DFT results

Formula	Symmetry	System	Theory	Remark	Formation energy from the elements [eV per atom]
HfZrGe2	Pmc21	-	PET-OMat-S (machine-learned potential)	-	-0.72
Ba<sub>4</sub>GeBr<sub>4</sub>	No. 12	-	DFT-r2SCAN	-	-2.00
ZnAg<sub>6</sub>Ni	No. 123	-	DFT (LDA)	doubtful: it includes the strain energy of another functional's geometry	0.10
BiIn<sub>6</sub>Sb<sub>2</sub>Se<sub>3</sub>	No. 12	-	DFT (LDA)	-	-0.26
lanthanum tantalate (LaTaO<sub>4</sub>)	No. 88	-	vdW-DF-C09	doubtful: it includes the strain energy of another functional's geometry	-3.46
Ca<sub>2</sub>SrAs<sub>2</sub>P	No. 38	-	MACE-MPA-0 (machine-learned potential)	-	-1.08
CuNi<sub>2</sub>Mo	No. 123	-	r2SCAN-L	doubtful: it includes the strain energy of another functional's geometry	0.01
ordered LaIn<sub>0.75</sub>Ga<sub>0.25</sub>O<sub>3</sub>	No. 2	-	DFT-HSE06	-	-2.69
Bi<sub>4</sub>Ag<sub>4</sub>PbCa<sub>3</sub>	No. 8	-	DFT-r2SCAN	doubtful: it includes the strain energy of another functional's geometry	-0.46
PtSSe	No. 8	-	BEEF-vdW	-	-0.35
InScGaN<sub>3</sub>	No. 9	-	PET-OMat-S (machine-learned potential)	-	-0.67
Pd<sub>2</sub>Nb	No. 139	-	SevenNet-l3i5 (machine-learned potential)	-	-0.41
InPt<sub>4</sub>Sc<sub>3</sub>	No. 166	-	PET-OMat-S (machine-learned potential)	-	-1.08
BeZnMg6S8	Amm2	-	DFT-r2SCAN	-	-1.49
Ga<sub>2</sub>MnTiY<sub>2</sub>B	No. 8	-	DFT-r2SCAN	-	-0.46
Mg<sub>4</sub>SbAsN	No. 63	-	DFT-PBEsol	-	-0.56
SnPb<sub>3</sub>Se<sub>3</sub>Te	No. 99	-	PET-OMat-S (machine-learned potential)	-	-0.49
ordered TaTe<sub>1.25</sub>S<sub>0.75</sub>	No. 6	-	r2SCAN+D3(BJ)	doubtful: it includes the strain energy of another functional's geometry	-0.71
NiCu<sub>5</sub>Se<sub>8</sub>	No. 216	-	DFT-PBEsol	-	-0.08
Hf<sub>3</sub>C<sub>2</sub>Si	No. 194	-	DFT-r2SCAN	-	-0.99
ordered Hf<sub>0.5</sub>Ti<sub>0.5</sub>WO<sub>4</sub>	No. 35	-	rSCAN	doubtful: it includes the strain energy of another functional's geometry	-2.74
AgRbO<sub>2</sub>	No. 63	-	optPBE-vdW	-	-0.86
Fe<sub>2</sub>GdB<sub>2</sub>	No. 139	-	DFT-r2SCAN	-	-0.28
Pd<sub>4</sub>ScLa<sub>2</sub>Sb<sub>3</sub>	No. 115	-	DFT-PBEsol	-	-0.97
Mo<sub>6</sub>W<sub>5</sub>V	No. 71	-	DFT-HSE06	doubtful: it includes the strain energy of another functional's geometry	-0.06
CuAu<sub>2</sub>Ti	No. 123	-	DFT-HSE06	doubtful: it includes the strain energy of another functional's geometry	-0.28
ZrTi3Ni4Ge4	P-43m	-	DFT-HSE06	-	-0.79
CaMnCl₆	C2, no. 5	free-standing 2D crystal, 1 layer thick	DFT (LDA)	doubtful: it includes the strain energy of another functional's geometry	-1.61
Ni<sub>7</sub>Pt<sub>2</sub>FeMn	No. 8	-	DFT-r2SCAN	-	-0.11
NbTaTi<sub>3</sub>	No. 12	-	optB88-vdW	doubtful: it includes the strain energy of another functional's geometry	0.04
AgPdSc<sub>2</sub>	No. 225	-	PET-OMAD-S (machine-learned potential)	-	-0.60
LaRhSi	P213	-	DFT-PBEsol	-	-0.96